Crystal	Theory	Remark	Result
4H-SiC–a-Ta₀.₇Y₀.₃O₂.₂ interface	dielectric-dependent PBE0	a learned potential made the glass	calculated gate dielectric bandgap 5.856 eV
BiFeO₃ (112̄0) covered by AlGaAs₂ (112) [zincblende (110)]	r2SCAN+rVV10	-	work of separation 1.70 J/m^2; shortest film–substrate distance 1.75 Å; dipole-induced potential shift at the interface 0.24 eV
Ag₃In/diamond (001) interface	r2SCAN with HSE06 band edges	this method failed its lab check	Schottky barrier height for electrons 4.32 eV; Schottky barrier height for holes 0.98 eV
hexagonal BN (0001)/KSnAs (101̄0) stack	r2SCAN+rVV10 with HSE06 band edges	-	VBM of BN relative to KSnAs -3.74 eV; CBM of BN relative to KSnAs 0.91 eV
Ta5Si3 on Si(111), with segregated N	r2SCAN with HSE06 band edges	this method failed its lab check	Schottky barrier height for electrons 0.65 eV; Schottky barrier height for holes 0.47 eV
TiN (100) contact to FeAs₂ (101)	r2SCAN+rVV10 with HSE06 band edges	this method failed a lab check: a barrier's change between two metals on one substrate	Schottky barrier height for electrons 0.47 eV; Schottky barrier height for holes 0.85 eV
SnNb₂O₆ (100) covered by cubic ZnS (110)	r2SCAN+rVV10	-	work of separation 0.38 J/m^2; shortest film–substrate distance 1.98 Å; dipole-induced potential shift at the interface 1.47 eV
NaF (100)/Cu₂HgSiTe₄ (001) stack	r2SCAN+rVV10 with HSE06 band edges	-	VBM of NaF relative to Cu₂HgSiTe₄ -4.55 eV; CBM of NaF relative to Cu₂HgSiTe₄ 3.59 eV
HfB₂ (0001) contact to Zn₂PN₃ (100)	r2SCAN+rVV10 with HSE06 band edges	this method failed a lab check: a barrier's change between two metals on one substrate	Schottky barrier height for electrons 1.49 eV; Schottky barrier height for holes 2.72 eV
Pt3Sn(111) on MgF2(101) (rutile structure)	r2SCAN+rVV10	this method failed a lab check: a work of adhesion's change between two substrates	work of separation 0.62 J/m^2; Wad (capped at 2γ_metal) 0.62 J/m^2; wetting angle θ 130 °
CoF₂ (100)/YFeO₃ (001) stack	r2SCAN+rVV10 with HSE06 band edges	-	VBM of CoF₂ relative to YFeO₃ 0.17 eV; CBM of CoF₂ relative to YFeO₃ 1.51 eV
LiB₃O₅ (100)/ZnAl₂S₄ (110) stack	r2SCAN+rVV10 with HSE06 band edges	-	VBM of LiB₃O₅ relative to ZnAl₂S₄ -4.22 eV; CBM of LiB₃O₅ relative to ZnAl₂S₄ 0.78 eV
Ti-terminated Ti₂SC (0001) (211 MAX structure) with a TiAl (101) overlayer	r2SCAN+rVV10	-	work of separation 3.92 J/m^2; Wad (capped at 2γ_metal) 3.92 J/m^2; wetting angle θ 24 °; equilibrium interfacial distance d0 2.44 Å
4H-SiC–a-Si₀.₈Al₀.₂O₁.₉ interface	DFT-r2SCAN	a learned potential made the glass	gate dielectric density 2.261 g/cm³; optical permittivity of the dielectric 2.173
AlF₃ (011̄2)/SnO₂ (100) stack	r2SCAN+rVV10 with HSE06 band edges	-	VBM of AlF₃ relative to SnO₂ -2.33 eV; CBM of AlF₃ relative to SnO₂ 5.57 eV
As₂Te₃ (100)/Ba₃Nb₂O₈ (0001) stack	r2SCAN+rVV10 with HSE06 band edges	-	VBM of As₂Te₃ relative to Ba₃Nb₂O₈ 1.74 eV; CBM of As₂Te₃ relative to Ba₃Nb₂O₈ -3.78 eV